First-principles data

Q: What does rev-vdW-DF2 give for Ta((CH3)3CN)(N(CH3)2)2 adsorbed on N-terminated ε-TaN(10-11)?
A: The shortest adsorbate-to-substrate Ta–N bond distance is 2.16 angstrom, the shortest Ta-Ta bond length at the adsorbate/surface interface is 2.78 angstrom, the shortest adsorbate-to-substrate N–Ta bond distance is 2.07 angstrom, the length of the longest C-C bond within the adsorbed species is 1.54 angstrom, the longest Ta–N bond in the adsorbed species is 2.19 angstrom and the longest C–N bond in the adsorbed species is 1.50 angstrom.